According to hybrid DFT (HSE06), ordered Fe2Si1.5Ge1.5 (C222, #21) (+1.5% strain along the [001] axis, no transverse cell relaxation) has a calculated E_gap of 0.78 eV.
According to hybrid DFT (HSE06), MgHg2Zn3Te6 (Pmm2, #25) (P = 2 GPa) has a calculated E_gap of 1.47 eV.
At the B1WC level, LiSb3O4Br2 (Amm2, #38) (keeping the LiSb3O4Cl2 lattice) shows a calculated E_gap of 2.50 eV.
At the AM05 level, NaFeH3 (P63/mmc, #194) (moments alternating up-down-up-down) (remark: doubtful: the gap is so narrow that the bands may be crossed or inverted) shows a calculated E_gap of 0.03 eV.
According to SCAN+rVV10, V3NbMn2 (P4/mmm, #123) has a calculated E_gap of 0.00 eV.
At the DFT (PBEsol) level, CoPt4 (I4/mmm) (+1.6% biaxial strain in the (001) plane) shows a calculated E_gap of 0.00 eV.
At the DFT (PBEsol) level, Sc2TaNbO8 (Pnc2, #30) (P = 4 GPa) shows a calculated E_gap of 2.98 eV.
According to r2SCAN+rVV10, Mn3MoO6 (R-3, #148) has a calculated E_gap of 0.27 eV.
According to hybrid DFT (HSE06), Rb2AgBiF6 (Fm-3m, #225) has a calculated E_gap of 4.13 eV.
At the MGGAC level, BaCo6As2 (P4/mmm) shows a calculated E_gap of 0.00 eV.
According to hybrid DFT (HSE06), In7NAs6 (R3m, #160) ((0001) in-plane biaxial strain of +1.6%) has a calculated E_gap of 0.00 eV.
According to hybrid DFT (HSE06), Zr6FeHg5 (Immm, #71) has a calculated E_gap of 0.00 eV.
At the BEEF-vdW level, Sn2SBr2 (R-3m, #166) shows a calculated E_gap of 1.15 eV.
At the DFT (PBEsol) level, Zr3V (Cmcm, #63) shows a calculated E_gap of 0.00 eV.
At the WC level, La4PdO7 (C2/m, #12) (ε_[001] = -0.5%, uniaxial) shows a calculated E_gap of 0.29 eV.
According to hybrid DFT (HSE06), Ti4InGaC2 (R-3m, #166) (keeping the Hf4InGaC2 lattice) has a calculated E_gap of 0.00 eV.